DFT results

Formula; Space group; System; Functional; Result
CsO; Cmce; +0.75% uniaxial strain along [010]; GAM; "energy relative to the unstrained cell 0.079 meV/atom; uniaxial stress, positive in tension 0.211 GPa"
Mo2NbSi6; C222; under biaxial strain of +1% in the (001) plane; SevenNet-0 (machine-learned potential); "energy relative to the unstrained cell 1.818 meV/atom; mean in-plane stress, positive in tension 2.066 GPa"
ferroelectric NbLiO3; -; under biaxial strain of -1% in the (0001) plane; PET-OMat-S+D3(BJ) (machine-learned potential); "energy relative to the unstrained cell 1.446 meV/atom; mean in-plane stress, positive in tension -2.308 GPa"
Ag3AsO4; P-43n; (001) biaxial strain, ε∥ = +3%, ε⊥ = 0; PET-OMAD-S (machine-learned potential); "energy relative to the unstrained cell 12.22 meV/atom; mean in-plane stress, positive in tension 4.016 GPa"